{"formula": "CaPdPtGe2", "sg": "I-4m2, no. 119", "case": "(100) surface plane, 4.3 Å film", "xc": "r²SCAN+SOC", "specific surface energy [J m⁻²]": 0.96}